DFT results

compound	symmetry	method	result
monoclinic Y3IrGa3	C2/m	r2SCAN	electron occupation of the 4p subshell per gallium atom 2.4; centre of gravity of the occupied Ga 4p states with respect to the Fermi energy -2.15 eV
monoclinic C13H17NO3	Cc	r²SCAN+rVV10	electron occupation of the 2p subshell per carbon atom 2.8; carbon 2p band centre (filled states only, valence band top at zero) -4.56 eV; electron occupation of the 1s subshell per hydrogen atom 0.7; hydrogen 1s band centre (filled states only, valence band top at zero) -5.17 eV; electron occupation of the 2p subshell per oxygen atom 4.7; oxygen 2p band centre (filled states only, valence band top at zero) -3.32 eV
CaPtCuGa2	I-4m2	r2SCAN	electron occupation of the 5d subshell per platinum atom 9.1; centre of gravity of the occupied Pt 5d states with respect to the Fermi energy -3.62 eV; electron occupation of the 3d subshell per copper atom 9.7; centre of gravity of the occupied Cu 3d states with respect to the Fermi energy -3.19 eV; electron occupation of the 4s subshell per gallium atom 1.3; centre of gravity of the occupied Ga 4s states with respect to the Fermi energy -6.84 eV
trigonal LaSiBO5	P3_121	r2SCAN	electron occupation of the 2p subshell per boron atom 1.0; boron 2p band centre (filled states only, valence band top at zero) -6.14 eV; electron occupation of the 2p subshell per oxygen atom 5.0; oxygen 2p band centre (filled states only, valence band top at zero) -3.02 eV
tetragonal La2ScPt3Ge4	P-4m2	r2SCAN	electron occupation of the 5d subshell per platinum atom 8.9; centre of gravity of the occupied Pt 5d states with respect to the Fermi energy -3.78 eV; electron occupation of the 4s subshell per germanium atom 1.4; centre of gravity of the occupied Ge 4s states with respect to the Fermi energy -8.81 eV; electron occupation of the 4p subshell per germanium atom 2.9; centre of gravity of the occupied Ge 4p states with respect to the Fermi energy -3.17 eV
monoclinic Sc6C2AsS3	C2/m	r2SCAN	electron occupation of the 3d subshell per scandium atom 1.8; electron occupation of the 2p subshell per carbon atom 3.5; centre of gravity of the occupied C 2p states with respect to the Fermi energy -2.30 eV; electron occupation of the 4s subshell per arsenic atom 1.5; centre of gravity of the occupied As 4s states with respect to the Fermi energy -11.45 eV; electron occupation of the 4p subshell per arsenic atom 4.0
LaO	Fddd	r²SCAN+rVV10	electron occupation of the 5d subshell per lanthanum atom 1.4; centre of gravity of the occupied La 5d states with respect to the Fermi energy -3.62 eV; electron occupation of the 4f subshell per lanthanum atom 0.2; centre of gravity of the occupied La 4f states with respect to the Fermi energy -4.24 eV; electron occupation of the 2p subshell per oxygen atom 4.7; centre of gravity of the occupied O 2p states with respect to the Fermi energy -5.05 eV
Sm2UN4	Pbam	r2SCAN	electron occupation of the 2p subshell per nitrogen atom 3.9; nitrogen 2p band centre (filled states only, valence band top at zero) -2.11 eV
Ca5(PO4)3	P63/m	r2SCAN	electron occupation of the 3p subshell per phosphorus atom 1.0; centre of gravity of the occupied P 3p states with respect to the Fermi energy -9.17 eV; electron occupation of the 2p subshell per oxygen atom 5.2; centre of gravity of the occupied O 2p states with respect to the Fermi energy -6.86 eV
InVSbO6	C2/c	r²SCAN+U	electron occupation of the 5s subshell per antimony atom 0.7; antimony 5s band centre (filled states only, valence band top at zero) -8.84 eV; electron occupation of the 5p subshell per antimony atom 1.0; antimony 5p band centre (filled states only, valence band top at zero) -5.66 eV; electron occupation of the 2p subshell per oxygen atom 4.9; oxygen 2p band centre (filled states only, valence band top at zero) -3.55 eV
monoclinic Ca2Ga2GeO7	P2_1	r2SCAN	electron occupation of the 4p subshell per germanium atom 1.0; germanium 4p band centre (filled states only, valence band top at zero) -3.68 eV; electron occupation of the 2p subshell per oxygen atom 5.1; oxygen 2p band centre (filled states only, valence band top at zero) -1.86 eV
tetragonal SrGd2PdO5	P4/mbm	r2SCAN	electron occupation of the 2p subshell per oxygen atom 5.0; oxygen 2p band centre (filled states only, valence band top at zero) -2.69 eV
tetragonal YIn8	I4/mmm	r2SCAN	electron occupation of the 4d subshell per yttrium atom 2.2; centre of gravity of the occupied Y 4d states with respect to the Fermi energy -2.35 eV; electron occupation of the 5s subshell per indium atom 1.2; centre of gravity of the occupied In 5s states with respect to the Fermi energy -4.89 eV; electron occupation of the 5p subshell per indium atom 1.8; centre of gravity of the occupied In 5p states with respect to the Fermi energy -3.55 eV
CaGd4ON4	I4/m	r2SCAN	electron occupation of the 2p subshell per nitrogen atom 4.2; nitrogen 2p band centre (filled states only, valence band top at zero) -1.94 eV
orthorhombic KTl2TaS4	Pmn2_1	r²SCAN+rVV10	electron occupation of the 3p subshell per potassium atom 6.0; potassium 3p band centre (filled states only, valence band top at zero) -13.07 eV; electron occupation of the 6s subshell per thallium atom 1.8; thallium 6s band centre (filled states only, valence band top at zero) -4.09 eV; electron occupation of the 6p subshell per thallium atom 1.0; electron occupation of the 5d subshell per tantalum atom 3.6
Ba2PtSb3	Fmmm	r²SCAN+rVV10	electron occupation of the 5p subshell per antimony atom 3.9; centre of gravity of the occupied Sb 5p states with respect to the Fermi energy -2.67 eV